Simulation summary

Q: What does r2SCAN+rVV10 give for the SnS-type PbSnSeTe monolayer with an upper Sn–Se sublayer and a lower Pb–Te sublayer (relaxed from a polar start) (remark: not checked against measurements; another form is lower than the polar one)?
A: The Pb–Se bond length at 5-coordinated Pb is 2.78 Å, the shortest Pb–Te interatomic distance for Pb with 5 neighbours is 3.13 Å, the longest Pb–Te bond distance at the 5-coordinate Pb site is 3.30 Å, the shortest Sn–Se interatomic distance for Sn with 5 neighbours is 2.85 Å, the longest Sn–Se bond distance at the 5-coordinate Sn site is 3.61 Å and the Sn–Te bond length at 5-coordinated Sn is 2.93 Å.